DFT results

Q: What does r²SCAN give for Al3 Ca1 Ni1 (space group I4mm)?
A: The reflectance (λ = 450 nm) is 54 %, the reflectance (λ = 550 nm) is 49 %, the reflectance (λ = 633 nm) is 65 % and the reflectance (λ = 650 nm) is 66 %.